First-principles data

LDA gives rutile SnO<sub>2</sub> [P4<sub>2</sub>/mnm] (remark: doubtful: it includes the strain energy of another functional's geometry) an energy per atom referenced to the Pbca structure of -63.92 meV per atom. LDA predicts that Gd2S3-type Sc<sub>2</sub>O<sub>3</sub> [Pnma] (remark: doubtful: it includes the strain energy of another functional's geometry) has an energy per atom referenced to the Pbca structure of 47.64 meV per atom.